DFT results

(NH₂ + H)/Si(100)-(2×1) with one pair on every dimer and all pairs oriented alike along the row, band of the symmetric N-H stretch of NH2 bonded to Hf and Si (one mode per cell) at the reacting site after the step N-H* + Hf(NEtMe)4 → N-Hf(NEtMe)3* + HNEtMe, lateral cell size 1.2 nm²
functional: GGA-PBEsol
remark: not checked against measurements; the product may have lower forms
infrared intensity (per cell, field normal to the surface): 1.4 km/mol

AuAl2 in Fm-3m, P trapped at a vacancy of Au, P next to 8 Al, including the vacancy's formation, P taken from P2 gas, removed Au referred to the pure element
functional: r2SCAN+rVV10 on rescaled r2SCAN geometries
remark: not checked against measurements
solution energy (without zero-point energy): -0.25 eV
solution energy (with zero-point energy from r2SCAN): -0.24 eV

H atom transfer from adsorbed CH₃CCHCCH₂ to the Al-terminated NiAl(100) surface, leaving CH₃CCHCCH*
functional: r2SCAN+rVV10//rev-vdW-DF2
remark: not checked against measurements
reaction energy (each species adsorbed separately): 0.10 eV

bare p(2x2) Ge(100) slab with buckled Ge–Ge dimers, band of the scissor of CH2 bonded to C and N (mixed with the antisymmetric deformation of CH3 bonded to N; antisymmetric deformation of CH3 bonded to C; 4 modes per cell) at the reacting site after the step Hf(NEtMe)4 → Hf(NEtMe)3* + NEtMe*, lateral cell size 1.3 nm²
functional: GGA-PBEsol
remark: not checked against measurements; another conformer than in r2SCAN+rVV10; the product may have lower forms; rough, from few k-points
infrared intensity (per cell, summed over both in-plane directions): 110 km/mol

hydroxylated m-HfO₂(1̄11), OH_t = 2.3 nm⁻² and OH_br = 2.3 nm⁻² (t = terminal, br = bridging), reaction O-H* + O-Zr(NMe2)3* → (O)2Zr(NMe2)2* + HNMe2 (later ligand exchange; following O-H* + Zr(NMe2)4 → O-Zr(NMe2)3* + HNMe2; the grafted Zr is bonded to two O of the surface), 1.31 nm² slab cell
functional: r2SCAN+rVV10
remark: not checked against measurements
reaction energy (to the separated products, at the best site found): 1.11 eV

clean W(110) + 14.2 Cl/nm², recoil ejection of Cl from the surface, individual trajectory of chlorine recoiling perpendicularly outward from the very top of the slab, initial kinetic energy 4.749 eV, 1 Cl–W bond to the surface, 0 K, 0.85 nm² cell
functional: r2SCAN molecular dynamics
gain in potential energy (at 10.28 fs): 0.68 eV
gain in potential energy (at 22.55 fs): 1.80 eV
gain in potential energy (at 37.29 fs): 2.65 eV
gain in potential energy (at 55.07 fs): 3.15 eV
gain in potential energy (at 75.74 fs): 3.30 eV
gain in potential energy (at 102.5 fs): 3.29 eV

an O vacancy near the interface of amorphous La2O3 on amorphous HfO2, 5.7 Å into the amorphous La2O3 from interface 1, at a site bonded to 4 La
functional: TASK
remark: one site in one model; the glass itself may hold the carrier; the defect moves or rebonds away from this site; not converged with the cell's size; a lower structure may be missing; the same calculation in HSE06 missed its lab check
transition level above valence band of amorphous La2O3 (+2/-1): 3.87 eV

amorphous InGaO_x (In/Ga = 1/2), O atom (bonded to 1 In and 2 Ga; 2.72 Å from the defect) at an O vacancy holding one H (charge -1; as H on metal; the missing O was bonded to 1 In and 3 Ga; nearest metals Ga at 1.4 Å, Ga at 2.0 Å, Ga at 2.3 Å, In at 3.1 Å and Ga at 3.3 Å)
functional: r²SCAN
remark: not checked against measurements; a learned potential made the glass; metals trap two of the electrons, and in HSE06 such forms are almost never as stable as charge +1; without the cell's charged background, about 0.2 eV higher per unit of positive charge; with the core hole its sign may differ
initial-state O 1s binding-energy shift (relative to its element's mean in the defect-free film): -0.20 eV
initial-state O 1s binding-energy shift (relative to the same atom without the defect): 0.34 eV

diamond(100)-(2×1):H, one H on each dimer atom, etch step (*C)2(*CH)CH + H(g) → (*C)2CH2 + *CH• (H• breaking the C-C dimer bond), lateral cell area of 1.01 nm²
functional: r2SCAN+rVV10
Bader charge of the reacting H atom at the transition state: -0.08 e

alpha-GaN, Nᵢ–Sn_Ga pair, most favourable atomic arrangement for each defect charge
functional: HSE
remark: not checked against measurements
relaxation volume (charge 0): 15.9 Å³
slope of the formation energy with tensile biaxial strain in the (001) plane (charge 0): -392 meV/%
slope of the formation energy with tensile strain under uniaxial stress along [100] (charge 0, minimum over orientations): -137 meV/%
slope of the formation energy with tensile strain under uniaxial stress along [100] (charge 0, maximum over orientations): -126 meV/%

the reaction CH3CH2OH* → CH2CH2OH* + H* on Mo(110) precovered with 1.7 C6H6 per nm², 1.75 nm² cell
functional: rev-vdW-DF2
remark: this method missed its lab check on clean surfaces' barriers
activation barrier from the adsorbed reactant: 0.68 eV
reverse activation barrier from the separately adsorbed products: 1.20 eV

amorphous InGaZnO4 with 6.9 OH per nm², surface Ga atom (bonded to 3 O, and to N of the adsorbate; 1.5 Å below the adsorbate-free surface's top heavy atom) beside the adsorbed product of the step O-SnMe(NMe2)2* + H2O → O-SnMe(NMe2)(OH)* + HNMe2 (earlier: SnMe(NMe2)3 binds at O-H and loses NMe2 as HNMe2), coverage 0.86 per nm²
functional: HSE06 ΔSCF on r2SCAN+rVV10 geometries
remark: its lab check passed, but had no case like this; one small patch, and a learned potential made the glass; the surface is metastable, as it has a lower form; its calibration, in a metal, may not carry over; the product may have lower forms
core-level Ga 2p3/2 binding energy (from the vacuum level of the adsorbate-free surface, calibrated to one measured line): 1122.42 eV

crystalline Os(CO)₄Cl₂, molecular solid, space group: C2/c, formula units per primitive cell: 2
functional: rev-vdW-DF2
remark: this method missed its lab check on differences between like compounds; melting and decomposition are ignored; this method overstates metal-organics' vapor pressures, on average over tenfold; this functional's sublimation energies depend on the pseudopotentials
log10 of the vapor pressure in Pa (0 °C): -0.6
log10 of the vapor pressure in Pa (25 °C): 0.8
log10 of the vapor pressure in Pa (50 °C): 1.9
log10 of the vapor pressure in Pa (100 °C): 3.8
sublimation temperature at a vapor pressure of 1 Torr: 328 K

monoclinic ScAl₇N₈ in Cm, no. 8, Pb_Sc, atomically ordered alloy
functional: DD-RSH-CAM
remark: a charge may not be stable; this method missed its lab check on levels
zero phonon line (hole capture at charge 0): 4.36 eV
relaxation energy (hole capture at charge 0): 0.95 eV
mean phonon energy (hole capture at charge 0): 74 meV
lower bound on the Huang Rhys factor (hole capture at charge 0): 12.9
classical barrier to nonradiative capture (hole capture at charge 0): 3.05 eV
emission peak if radiative (hole capture at charge 0): 3.41 eV

tetragonal ZrSiO₄ in I4₁/amd, no. 141, V_O–Y_Zr pair, charge state +1
functional: r²SCAN
Bader charge of O (one atom 4.9 Å from the defect's centre): -1.47 e
Bader charge of O (one atom 5.2 Å from the defect's centre): -1.61 e
Bader charge of Si (one atom 6.3 Å from the defect's centre): 3.19 e

vacant oxygen site near the boundary between the HfO₂ overlayer and gallium-terminated GaAs(001), 0.4 Å into the amorphous HfO2 from interface 2, the lower cation-terminated (001) face of GaAs against HfO2, at a site bonded to 2 Ga + 1 Hf
functional: r²SCAN
remark: one site in one model; one charge is only metastable; the same calculation in HSE06 missed its lab check
transition level above valence band of GaAs (+1/0): -0.44 eV
transition level above valence band of GaAs (0/-1): 1.45 eV
transition level above valence band of GaAs (0/-2): 1.41 eV
transition level above valence band of GaAs (-1/-2): 1.37 eV

amorphous SiO2 on amorphous InGaZnO4, Ga atom (bonded to 4 O at 1.82 to 1.90 Å; 3.8 Å from the defect's centre; 2.8 Å into the amorphous InGaZnO4 from the interface) at interstitial O (charge 0; 6.2 Å into the amorphous InGaZnO4 from the interface) in a stack
functional: HSE
remark: one small model of the interface; includes a wider rearrangement of the stack; atoms move off their sites
intrinsic-atomic-orbital (IAO) charge of Ga (ground state): 1.02 e

extra O atom at an interstitial site near the amorphous Al₂O₃/amorphous In₃GaZn₂O₈ interface, 1.5 Å deep in the amorphous Al₂O₃ measured from interface #2, number of bonds: 2 to O for charge +2 e, 2 to Al and 1 to Ga for charge -2 e
functional: TASK
remark: one site in one model; one charge is only metastable; the glass itself may hold the carrier; not converged with the cell's size; its depth differs with its charge; the same calculation in HSE06 missed its lab check
transition level above valence band of amorphous In3GaZn2O8 (+2/+1): -0.68 eV

2H-MoSe₂, Pt_Mo
functional: DD-RSH-CAM
remark: spin-orbit coupling matters here, and is left out; less sure for a partly filled d or f shell
transition level above valence band (+1/0): 0.15 eV
transition level below conduction band (+1/0): 1.24 eV
transition level above valence band (0/-1): 0.67 eV
transition level below conduction band (0/-1): 0.71 eV

unpassivated GaSb(110) surface, etch step CH2F2(g) → CH2F (on 1 Sb) + F (on 1 Ga) (CH2F2 breaking its C-F bond), periodic slab with a lateral area of 1.58 nm²
functional: RPBE//r2SCAN+rVV10
remark: not checked against measurements
activation barrier (from the adsorbed state): 1.06 eV
transition-state energy (relative to the separated reactants): 1.16 eV
reverse barrier: 1.44 eV
overall barrier (largest rise from any state to a later one): 1.16 eV

amorphous InZnO_x (In/Zn = 2/1), 96 O atoms, quenched structure 3, no defects
functional: r²SCAN
remark: not checked against measurements; a learned potential made the glass
standard deviation over atoms of the initial-state O 1s shift: 0.34 eV
lowest initial-state O 1s binding-energy shift (relative to their mean): -0.97 eV
highest initial-state O 1s binding-energy shift (relative to their mean): 0.76 eV

metal-insulator-metal stack (amorphous Al₂O₃, W(110) electrodes, O excess of 6.2 atoms/nm²), O atom (bonded to 1 Si at 1.66 Å and 3 Al at 1.96 to 2.05 Å; bonded to the added Si; 3.2 Å into the amorphous Al2O3 from the electrode's outer plane) at Si on Al's site (3.1 Å into the amorphous Al2O3 from the electrode's outer plane) in a stack
functional: LAK ΔSCF on r2SCAN geometries
remark: atoms' shifts narrowly missed their lab check; one small model of the interface; the stack has a lower, rebuilt form; includes a wider rearrangement of the stack; the oxide's binding energies are probably too high
core-level O 1s binding energy (from the Fermi level, calibrated to one measured line): 533.19 eV

Ir in Fm-3m, solute Mo on the (111) surface, unreconstructed, with the B step (close-packed, with a triangular microfacet), on the vicinal (332) surface with terraces 12.5 Å wide, one Mo per 8.1 Å of step, with Mo in place of a step-edge Ir atom
functional: RPBE on rescaled PBEsol geometries
magnetic moment of Mo: 0.0 μB

monoclinic ZrO₂, Sc_Zr–Nb_Zr pair, charge -1, spin 1/2, about C1 symmetry, nucleus: O with 3 Zr at 2.16 to 2.27 Å and 1 Nb at 2.17 Å, 2.17 Å from the atom with the most spin
functional: r2SCAN on HSE06 geometries
quadrupole coupling eQVzz/h of ¹⁷O: -1.06 MHz
net spin on the atom (in its Voronoi cell): 0.035 electrons

3C-SiC in F-43m, Ru on Si's site, 3C polytype, charge +1, spin 1/2, about D2d symmetry, nucleus: C with 3 Si at 1.90 to 1.92 Å and 1 Ru at 1.96 Å, 1.96 Å from the atom with the most spin, mean of 4 alike
functional: r2SCAN on HSE06 geometries
net spin on the atom (in its Voronoi cell): 0.026 electrons

TiCl₄* + SiH₃* → TiCl₃* + SiH₃Cl* over Si/Ti-terminated C54 TiSi₂(131), with the axes ordered a < b < c
functional: rev-vdW-DF2
remark: this method puts whole depositions too far uphill
reaction energy (each species adsorbed separately): 0.11 eV

Si₀.₅Ge₀.₅(100) with OH bonded to each dimer's Si and H bonded to its Ge, alternating from side to side along the dimer row, band of the bend of OH bonded to Si (mixed with the Si-O stretch of OH bonded to Si; motion of the slab's own bonds; 2 modes per cell) at the reacting site after the step O-H* + SiMe3(NMe2) → O-SiMe3* + HNMe2, lateral cell size 1.2 nm²
functional: GGA-PBEsol
remark: one random arrangement of the alloy; the product may have lower forms
harmonic wavenumber (intensity-weighted mean): 883 cm-1

hydroxylated α-Al2O3(0001), with 15.3 bridging OH per nm², band of the antisymmetric deformation of CH3 bonded to Si (6 modes per cell) at the reacting site before the step O-SiMe3* + Al2Me6 → O-Al2Me5* + SiMe4 (earlier: SiMe3(NMe2) binds at O-H and loses NMe2 as HNMe2), 1.4 nm² cell
functional: rev-vdW-DF2
remark: not checked against measurements
infrared intensity (per cell, field normal to the surface): 9.0 km/mol

a-In–Ga–Zn–O with cation ratio In:Ga:Zn = 5:1:6, O atom (bonded to 4 In; to 3 In without the defect; 3.01 Å from the defect) at interstitial H (charge -1; as H on metal; nearest metals In at 1.8 Å, In at 1.9 Å, In at 2.8 Å, Ga at 3.1 Å and In at 3.5 Å)
functional: LAK on r2SCAN geometries
remark: such values missed their lab check; a learned potential made the glass; usually not the lowest form at this charge; includes a lasting rearrangement of the glass
quadrupole coupling C_Q of ¹⁷O: -2.80 MHz

α-quartz SiO₂, Bᵢ, total spin moment of 0 μB in the +1 charge state and 1 μB in the 0 charge state, with a metastable structure in the 0 charge state
functional: r²SCAN
remark: one charge is never the lowest (negative U); from an extrapolated curve; such barriers missed their lab check, and real ones can be far lower
classical capture barrier from the configuration-coordinate curves (electron capture at charge +1): 0.09 eV
Marcus capture barrier (electron capture at charge +1): 0.09 eV
Marcus capture barrier (hole capture at charge 0): 2.39 eV

reaction TiCpCl2* → TiCl2* + (Cp)* on Si/Ti-terminated Ti5Si3(0001)
functional: harmonic transition-state theory on r2SCAN+rVV10//rev-vdW-DF2
remark: the same calculation in rev-vdW-DF2 missed its lab check on barriers; run without spin, with rev-vdW-DF2's change with spin added; the program warned about an electronic state
log10 of the backward rate constant in s⁻¹ (300 °C, per site at unit coverages): 9.0

HfSiO4 in I41/amd, La on Hf's site next to a vacancy of O, charge -2, spin 1/2, about Cs symmetry, nucleus: Hf with 8 O at 2.09 to 2.35 Å, 3.54 Å from the atom with the most spin
functional: HSE
remark: hardly checked against measurements for such a metal; the orbital term is left out, and may be large; the isotropic part lacks core polarization
principal ¹⁷⁷Hf hyperfine value (smallest in size): 9.88 MHz
principal ¹⁷⁷Hf hyperfine value (middle in size): 10.8 MHz
principal ¹⁷⁷Hf hyperfine value (largest in size): 11.0 MHz